When the reactant complex of the gas-phase abstraction Al(CH3CH(CH3)O)(CH3)2 + Br → Al(CH3CH(CH2)O)(CH3)2 + HBr (doublet) is calculated with PBE0-D3(BJ)//ωB97X-D3(BJ) (remark: not checked against measurements), the enthalpy change from the free reactants at 298 K is -134.9 kJ/mol.
When V_{O}-mediated F_{O} diffusion in cubic Sc2O3 (path: the lowest for long-range travel, charge +3) is calculated with DFT-r2SCAN (remark: the pair may not be bound; a rival form or path lies close; not checked against measurements), the lowest principal value of the elastic dipole difference, saddle point minus orientation-averaged ground state (positive = expansive) is 0.3 eV, the intermediate principal value of the saddle-point elastic dipole tensor relative to the orientation-averaged ground state (positive = expansive) is 4.2 eV and the largest principal value of the saddle-point elastic dipole tensor relative to the orientationally averaged ground-state dipole tensor (positive for lattice expansion) is 7.3 eV.
When the band of the antisymmetric deformation of CH3 bonded to C (the higher in wavenumber of 2 such; 3 modes per cell) at the reacting site after the step AlMe2(OiPr) → AlMe(OiPr)* + Me* on clean (0001) surface of ruthenium (1.0 nm² supercell) is calculated with rev-vdW-DF2 (remark: such values missed their lab check in r2SCAN+rVV10; the product may have lower forms), the intensity-weighted band centre (harmonic) is 1422 cm⁻¹.
When the P PKA in GaP (space group F-43m) (144-atom simulation box at 0 K, 4 bonded Ga neighbours, knock-on along [0.32 -0.48 1] at 26° to the direction towards one of them, Ga atom 2.1 Å forward along the recoil axis and 1.0 Å off it) is calculated with r2SCAN molecular dynamics, the maximum displacement of the primary knock-on atom after a recoil of 6.91 eV is 0.92 Å, the maximum displacement of the primary knock-on atom after a recoil of 11.9 eV is 1.47 Å, the maximum displacement of the primary knock-on atom after a recoil of 14.3 eV is 2.10 Å, the maximum displacement of the primary knock-on atom after a recoil of 17.2 eV is 2.61 Å, the maximum displacement of the primary knock-on atom after a recoil of 20.6 eV is 2.90 Å and the maximum displacement of the primary knock-on atom after a recoil of 24.8 eV is 4.18 Å.
We ran RPBE//rev-vdW-DF2 on the reaction Me-amd* → CH3NC(CH3)NCH2* + H* on Al-terminated NiAl(100) (Me-amd: N,N'-dimethylacetamidinate) and found that its forward activation barrier from the adsorbed reactant is 0.75 eV.
We ran DFT-HSE06 on a La–La defect pair (LaHf–LaHf) in HfSiO4 (space group I41/amd) (charge -1, spin 1/2, about C2h symmetry, nucleus: La with 8 O at 2.27 to 2.50 Å, part of the defect, 2.33 Å from the atom with the most spin, mean of 2 alike) (remark: the isotropic part lacks core polarization) and found that its ¹³⁹La A-tensor principal component (smallest in magnitude) is 77.4 MHz, its ¹³⁹La A-tensor principal component (intermediate in magnitude) is -84.6 MHz and its eigenvalue of the ¹³⁹La hyperfine interaction tensor with the largest absolute value is -90.5 MHz.
We ran a mean-field microkinetic model on RPBE//rev-vdW-DF2 (worse than guessing on published processes) on thermal atomic layer deposition of Mo on Mo(110) using Mo(C6H6)(CO)3, O3 and H2, pulsed in that order (doses: 10 Pa for 2 s then 100 Pa for 10 s then 100 Pa for 10 s, with 5 s purges) (remark: this model missed its lab check; the model has no sink for the precursor's carbon, so any that stays limits growth; saturation is unsure, as dense layers rebuild the surface; near this end, the lack of growth may be false, as a ligand can't leave in the model) and found that its onset temperature of the ALD window in a scan from 50 to 400 °C is 150 °C.
We ran r2SCAN on HSE06 geometries on La at the Zr position (LaZr) in m-ZrO2 (charge +2, spin 3/2, about C1 symmetry, nucleus: O with 3 Zr at 2.09 to 2.27 Å and 1 O at 2.31 Å, 8.04 Å from the atom with the most spin) (remark: a lower, rearranged state exists; in a test radical the isotropic part was over 25% off the all-electron value) and found that its ¹⁷O isotropic hyperfine coupling constant is -23.4 MHz and its axial component of the ¹⁷O hyperfine tensor, (A∥ − A_iso)/2 is -21.4 MHz.
We ran DD-RSH-CAM on Nb at the Ga position (NbGa) in CuAu-ordered GaAlAs2 (atomically ordered alloy) (remark: less sure for a partly filled d or f shell; a charge may not be stable) and found that its (2+/+) thermodynamic transition level above the valence band edge is 0.02 eV and its (2+/+) thermodynamic transition level below the conduction band edge is 1.99 eV.
We ran DFT-HSE06 on a Mn–Si defect pair (MnGa–SiGa) in GaN (charge 0, spin 5/2, about Cs symmetry, nucleus: Ga with 4 N at 1.90 to 1.96 Å, 3.19 Å from the atom with the most spin, mean of 2 alike) (remark: the isotropic part lacks core polarization) and found that its smallest-magnitude principal value of the ⁶⁹Ga hyperfine tensor is 7.59 MHz, its ⁶⁹Ga A-tensor eigenvalue of intermediate magnitude is 8.41 MHz and its ⁶⁹Ga A-tensor eigenvalue of largest magnitude is 9.78 MHz.
When crystalline GaAlAs2 (P-4m2) with 6.8×10²⁰ cm⁻³ of Cd impurities at 6.25% Ga-site occupancy (ordered alloy phase, periodic dopants in the neutral charge state, undoped r2SCAN lattice vectors, spin-orbit effects omitted) is calculated with HSE06 on r2SCAN geometries (remark: not checked against measurements), the energy of the VBM above the Fermi level for the undoped host at the same hole concentration, assuming rigid bands is 0.188 eV and the DOS at the Fermi level in the rigid-band approximation (undoped host, same hole density) is 5.7e+21 per eV per cm³.
We ran DFT-r2SCAN on Y-doped wurtzite AlN with Y on 8.33% of cation sites (ε = +2% (biaxial), (0001) film, Al44Y4N48 SQS supercell, collective wurtzite-to-wurtzite inversion via the layered-hexagonal geometry) and found that its ½ΔP on switching, c-axis component is 117.0 μC/cm2.